Simulation summary

Ba2ZnWO6 (Fm-3m) by HSE06 -> calculated min. direct gap 4.64 eV, calculated fundamental gap including spin–orbit effects 4.55 eV, density 7.68 g/cm^3, energy above the convex hull of competing phases -4 meV per atom
triclinic PbSnMo2S6 (P1, triclinic) by HSE06 -> calculated min. direct gap 1.02 eV